Calculated properties

PET-OMat-S (machine-learned potential) run on B2 AlCo (space group Pm-3m, No. 221) finished: volume = 12 Å³/atom
PBE+D3(BJ) run on ordered In0.5Ga0.5Se (space group R3m, No. 160) finished: lattice constant a = 3.896 Å, lattice constant c = 24.38 Å, density = 5.323 g/cm³, mean distance to the nearest neighbour = 2.571 Å, mean spacing of the layers = 8.127 Å
HSE run on Ga2AlAsSb2 (space group P3m1, No. 156), (11-20) surface, 4.2 Å thick layer finished: electron affinity = 3.5 eV
r2SCAN+D3(BJ) run on Sb2Se2Te (space group R-3m, No. 166) finished: formation energy = -0.2 eV/atom